First-principles data

crystal	system	theory	result
In2Ga2TeSe3	sheet	PET-MAD-S 1.6 (machine-learned potential)	mean in-plane Young's modulus of the sheet 55.72 N/m; energy of mixing from InGaSe2 and InGaTe2 as such sheets -3.553 meV/atom
Mg2Br3Cl	two-dimensional crystal	r2SCAN meta-GGA	mean in-plane Young's modulus of the sheet 25.42 N/m; energy of mixing from MgCl2 and MgBr2 as such sheets 13.56 meV/atom
BP	two-dimensional crystal	r2SCAN meta-GGA	mean in-plane Young's modulus of the sheet 143.5 N/m
WSTe	two-dimensional crystal	DFT (PBE)	mean in-plane Young's modulus of the sheet 111.6 N/m